Computed values

TaAs2 (C2/m), (010) surface, 8.4 Å film | PBEsol | WF 4.7 eV
Mg3Se2Te (Cc), As substituting for Se (site 1 of 2), 1 in 16 | HSE06 | lattice parameter a 7.465 Å | length of lattice vector b 13.08 Å | unit cell dimension c 7.440 Å | average bond length at the dopant site (4 nearest neighbors) 2.640 Å | volumetric strain based on volume per atom 0.257 %
Sn<sub>2</sub>S<sub>3</sub>Te (P3m1), Al atom occupying a Sn lattice site (Al<sub>Sn</sub>) (next to 3 S and 3 Te), 1 in 8 | PET-OMat-S (machine-learned potential) (remark: doubtful: it includes the strain energy of another functional's geometry) | substitution energy -1.5 eV
γ-Ti<sub>3</sub>O<sub>5</sub> (C2/c), Al atom occupying an O lattice site (Al<sub>O</sub>) (site 1 of 3), 1 in 20 | MVS (remark: doubtful: the average over energy may be far from the value at the Fermi level itself, and can even change the other way) | DOS within ~0.4 eV of E<sub>F</sub> 0.517 states/eV per atom
Mn<sub>3</sub>Ir<sub>3</sub>Co<sub>3</sub>Pb<sub>2</sub>Si (Imm2) | r2SCAN | B<sub>0</sub> 172 GPa
Ti<sub>2</sub>Pd<sub>3</sub>Au<sub>4</sub> (C2/m) | HSE12 | computed energy band gap 0.0 eV
Ca<sub>2</sub>Bi<sub>2</sub>O<sub>7</sub> (Imma), Sb atom occupying a Bi lattice site (Sb<sub>Bi</sub>) (site 1 of 2), 1 in 8 | HSE06 (remark: doubtful: it includes the strain energy of another functional's geometry) | substitution energy -2.6 eV
Ca<sub>2</sub>PdIn (P4/mmm), neutral interstitial H (H<sub>i</sub>), 32-atom cell | HSE06 | DOS within ~0.4 eV of E<sub>F</sub> 0.418 states/eV per atom
SrPd<sub>2</sub>ZnGa (I-4m2), neutral vacant Sr site (Va<sub>Sr</sub>), 25-atom cell, from the pure elements | HSE06 (remark: doubtful: it includes the strain energy of another functional's geometry) | E<sub>form</sub> 3.4 eV
ScZn<sub>2</sub>BiO<sub>6</sub> (R3), neutral antisite Sc on the Zn sublattice (Sc<sub>Zn</sub>) (site 1 of 2), 40-atom cell | r²SCAN+rVV10 | computed largest gap near E<sub>F</sub> 2.398 eV | computed gap between the highest occupied and lowest unoccupied levels 0.236 eV
GaAlS<sub>3</sub>, neutral antisite Ga on the Al sublattice (Ga<sub>Al</sub>) in a sheet, 20-atom cell | mTASK | electron affinity χ 3.6 eV
CaAg4P2 (P42/mnm), (001) surface, 6.1 Å film | optB88-vdW | DOS within ~0.2 eV of E<sub>F</sub> 0.204 states/eV per atom